compound  system  functional  remark  quadrupole coupling C_Q of ¹¹⁵In [MHz]
melt-quenched amorphous InGaZnO₄ (quench rate 270 K/ps)  In atom (bonded to 5 O; 3.92 Å from the defect) at interstitial H (charge -1; as a hydroxyl; nearest metals In at 2.5 Å, In at 2.5 Å, In at 2.8 Å, Zn at 2.8 Å and In at 3.0 Å)  LAK on r2SCAN geometries  such values missed their lab check, which had only other elements; a learned potential made the glass; metals trap two of the electrons, and in HSE06 such forms are almost never as stable as charge +1  339